Computed values

Bi4AsTe2Se2Br (space group Cm) by PET-OMat-S+D3(BJ) (machine-learned potential) -> formation enthalpy -0.27 eV atom⁻¹
ordered WSe0.25S1.75 (space group R3m) by DFT (r2SCAN) (remark: doubtful: it includes the strain energy of another functional's geometry) -> formation enthalpy -0.87 eV atom⁻¹
ordered Ge1.5SnSi0.5N4 (space group Pm) by MACE-MPA-0 (machine-learned potential) -> formation enthalpy -0.15 eV atom⁻¹
ordered Nb3Al0.5In0.5 (space group Pm-3) by MACE-MPA-0 (machine-learned potential) -> formation enthalpy -0.11 eV atom⁻¹
ScZrCu2 (space group P4/mmm) by DFT (PBEsol) -> formation enthalpy -0.19 eV atom⁻¹
Ta8CoNi3 (space group P422) by PET-OMat-S (machine-learned potential) -> formation enthalpy -0.24 eV atom⁻¹
YMoSe3 (space group P3m1), free-standing 2D crystal, 1 layer by PBE+D3(BJ) -> formation enthalpy -0.70 eV atom⁻¹
alpha-gallia (space group R-3c) by DFT-LDA (remark: doubtful: it includes the strain energy of another functional's geometry) -> formation enthalpy -2.18 eV atom⁻¹; vs measured: Ga2O3 (monoclinic, C2/m): formation enthalpy = -2.2576 eV/atom (298 K)
HfTi2N3 (space group I4/mmm) by WC (remark: doubtful: it includes the strain energy of another functional's geometry) -> formation enthalpy -2.14 eV atom⁻¹
K5AuAs2 (space group P63/mmc) by PET-OMAD-S (machine-learned potential) -> formation enthalpy -0.42 eV atom⁻¹
ScAlIn2O6 (space group R3) by DFT (PBEsol) -> formation enthalpy -2.45 eV atom⁻¹
WGeSi (space group Cmcm) by DFT (PBEsol) (remark: doubtful: it includes the strain energy of another functional's geometry) -> formation enthalpy -0.21 eV atom⁻¹
PdPt (space group P4/nmm) by PET-OMAD-S (machine-learned potential) -> formation enthalpy -0.01 eV atom⁻¹
TiMo3N2 (space group Imm2) by MACE-MPA-0 (machine-learned potential) -> formation enthalpy -0.60 eV atom⁻¹
Al3PAs2 (space group Cm) by DFT (PBE) -> formation enthalpy -0.53 eV atom⁻¹
ordered Ga0.5Al0.125In0.375P (space group Pm) by DFT (r2SCAN) (remark: doubtful: it includes the strain energy of another functional's geometry) -> formation enthalpy -0.47 eV atom⁻¹